Calculated properties

Crystal	Symmetry	System	Theory	Remark	Ionization potential [eV]
CsSbF4	C2	(100) surface, 3.8 Å film	DFT (PBEsol)	-	6.8
RaO	-	film with its surfaces parallel to the (11-20) planes, ≈12 Å thick, Ra → Ba substitution at the outermost Ra sites	DFT (PBEsol)	-	2.2
PdGeS3	-	iron at the palladium position in a sheet, 1 out of 4	MGGAC	doubtful	5.3
vacancy-ordered double perovskite Cs2HfBr6	Fm-3m	(111)-oriented surface, t_film = 12.4 Å	rMS-RPBEl	-	6.3
InGa2PSb2	Cm	(010)-oriented surface, t_film = 6.4 Å	r2SCAN meta-GGA	-	5.0
ordered In0.5GaAl0.5O3	C2/c	(001)-oriented surface, t_film = 5.2 Å	r2SCAN+rVV10	-	7.3
ordered W0.4Mo0.6Se2	-	phosphorus at the selenium position (site 2 of 5) in a sheet, 1 out of 20	HISS	-	5.7
Fr2ThI6	P-3m1	(10-10)-oriented surface, t_film = 7.3 Å	HSE06 hybrid DFT	-	6.2
Sr4PbSe5	I4/m	(100) surface, 14.7 Å film	HSE06 hybrid DFT	-	4.6
ordered Cd0.5Zn0.5S	Cm	(010)-oriented surface, t_film = 9.8 Å	DFT (PBEsol)	-	6.0
Ca3N2	P-3m1	(10-11)-oriented surface, t_film = 8.9 Å	HSE06 hybrid DFT	-	2.8
MgPb2S2Se	P-3m1	(10-10) surface, 14.0 Å film	HISS	-	5.2
α-Ti2O3	-	(11-20)-oriented surface, t_film = 7.6 Å	r2SCAN+D3(BJ)	-	3.9
Cs2MnF2Cl4	I4/mmm	(100)-oriented surface, t_film = 3.4 Å	DFT (PBEsol)	-	6.4
HfSn2S6	P-31m	2D sheet, 2 ML	r2SCAN+D3(BJ)	-	7.1
PbSnSe2	R-3m	(11-20)-oriented surface, t_film = 8.5 Å	DFT (PBEsol)	-	4.5
ordered In0.2Ga0.2Al0.6Sb	Cm	(010)-oriented surface, t_film = 6.6 Å	r2SCAN meta-GGA	-	5.0
SrH4N2	I41/amd	(110) surface, 7.7 Å film	mTASK	-	4.3
KGaH2	Cmcm	(001)-oriented surface, t_film = 13.5 Å	r2SCAN-L	-	2.8
Li3BrI2	Imm2	(010)-oriented surface, t_film = 13.1 Å	HSE06 hybrid DFT	-	7.4
BiF2Cl	Cmcm	(001)-oriented surface, t_film = 14.3 Å	DFT (PBEsol)	-	7.9
SrCuCo2F8	Cmmm	(010) surface, 3.6 Å film	HSE06 hybrid DFT	-	6.4
WSSe	-	2D sheet	r2SCAN meta-GGA	-	5.6
RbAuS2	Cmcm	(100) surface, 14.2 Å film	mBEEF	-	4.7